DFT-r2SCAN gives Nb5Cr (Cmmm) a maximum distance from Cr to its first-shell neighbors of 2.858 angstrom.